Task: estimate the DFT-r2SCAN result for Ru₅TiSc₄ [P4/mmm, #123].
Answer: average imaginary part of the interband relative permittivity (800–2500 nm) 11

Q: What does DFT-r2SCAN give for LaIrPH [P4/nmm]?
A: The average imaginary part of the interband relative permittivity (800–2500 nm) is 17.

Q: What does DFT-r2SCAN give for MnWV₂ [P4/mmm, #123]?
A: The average imaginary part of the interband relative permittivity (800–2500 nm) is 39.

Task: estimate the DFT-r2SCAN result for GaAu₅Pd₂ [Pbam, #55].
Answer: average imaginary part of the interband relative permittivity (800–2500 nm) 48

Q: What does DFT-r2SCAN give for InPd₂Hf₂ [P4/mbm, #127]?
A: The average imaginary part of the interband relative permittivity (800–2500 nm) is 31.

Task: estimate the DFT-r2SCAN result for Hf₄ScP₅ [R3̄m, #166].
Answer: average imaginary part of the interband relative permittivity (800–2500 nm) 26

Q: What does r2SCAN+rVV10 give for Ag2Au3S3 [C2]?
A: The average imaginary part of the interband relative permittivity (800–2500 nm) is 4.6.

Task: estimate the DFT-r2SCAN result for PtRu₃Y₂Si₄ [P4̄m2, #115].
Answer: average imaginary part of the interband relative permittivity (800–2500 nm) 27

Task: estimate the DFT-r2SCAN result for Co₂USi₂ [I4/mmm, #139].
Answer: average imaginary part of the interband relative permittivity (800–2500 nm) 24

Q: What does DFT-r2SCAN give for Pt₃TiSc₂ [Immm, #71]?
A: The average imaginary part of the interband relative permittivity (800–2500 nm) is 33.

Q: What does DFT-r2SCAN give for Ti2NiIrCu2Ga2 [P-4m2]?
A: The average imaginary part of the interband relative permittivity (800–2500 nm) is 23.

Q: What does r2SCAN+rVV10 give for La₆SiP₂Te₃ [C2/m, #12]?
A: The average imaginary part of the interband relative permittivity (800–2500 nm) is 3.7.